DFT results

gaseous MoBr2(CO)2⁺ (doublet, cation of: dibromodicarbonylmolybdenum) was studied in ωB97X-D3(BJ), where its C–Mo–C interatomic angle equals 96 degrees.